Computed values

| formula | space group | system | functional | result |
|---|---|---|---|---|
| orthorhombic dicalcium plumbide | Pnma | temperature: 600, carriers: electrons, doping: 19 | r2SCAN | mobility of electrons at 600 K by AMSET along the second-best axis 36 cm²/(V s); share of polar phonons in the pure crystal's scattering of electrons at 600 K 92 %; rate at which polar phonons scatter electrons in the pure crystal at 600 K 81.4 per ps; mobility with 10¹⁹ electrons per cm³ at 600 K by AMSET 41 cm²/(V s); conductivity with 10¹⁹ electrons per cm³ at 600 K by AMSET 88 S/cm; electrons' deformation potential 1.8 eV |
| cubic Tl2Ni2O7 (thallium nickel oxide) | Fd-3m | temperature: 300 | r²SCAN+U | lattice thermal conductivity in its best direction at 300 K by the Boltzmann equation in r2SCAN+U 5.70 W/(m K); mean lattice thermal conductivity with one isotope of each element at 300 K by the Boltzmann equation in r2SCAN+U 5.74 W/(m K); share of the heat-carrying phonons' scattering that is by four-phonon collisions at 300 K by the Boltzmann equation in r2SCAN+U 13.6 %; free path beyond which half of the heat is carried at 300 K by the Boltzmann equation in r2SCAN+U 38.2 nm; lattice thermal conductivity along a at 300 K by the Boltzmann equation in r2SCAN+U 5.70 W/(m K); lattice thermal conductivity along b at 300 K by the Boltzmann equation in r2SCAN+U 5.70 W/(m K) |
| FeCoPt | I4mm | - | r2SCAN | calculated band gap 0.00 eV |
| orthorhombic Cr-Pd compound CrPd2 | Immm | - | r2SCAN | volume 14.7 Å³ per atom |